Computed values

With PBEsol ΔSCF on r2SCAN+rVV10 geometries, we obtain for a surface Ta atom (bonded to 5 N, and to O of the adsorbate; 0.6 Å below the adsorbate-free surface's top heavy atom; one of 3 alike) beside intact adsorbed Si(OEt)4 on distorted form of the adsorbate-free c-TaN(100) surface (surface concentration Γ = 0.65 nm⁻²) (remark: its lab check passed, but had no case like this; the thin slab distorts; the surface is metastable, as it has a lower form; the slab is probably too thin, so it may be 0.4 eV off) a Ta 4f7/2 CLS relative to the substrate component of -0.10 eV.